DFT results

bare silicon (001) surface with a 2×1 reconstruction, band of the antisymmetric Sn-H stretch of SnH3 bonded to Si (one mode per cell) at the reacting site after the step SnH4(g) → SnH3* + H* (at the two atoms of one dimer (bare Si and bare Si)), 2.4 nm² supercell by PBEsol (remark: not checked against measurements; the product may have lower forms; rough, from few k-points) => in-plane IR intensity per cell (x + y) 240 km/mol
Q³ α-cristobalite SiO2(101) surface (4.9 SiOH nm⁻²), band of the antisymmetric deformation of CH3 bonded to N (8 modes per cell) at the reacting site after the step O-H* + HfCp(NMe2)3 → O-Hf(C5H5)(NMe2)2* + HNMe2, 1.6 nm² supercell by r2SCAN+rVV10 (remark: not checked against measurements; the product may have lower forms) => IR intensity per cell with the field normal to the surface 19 km/mol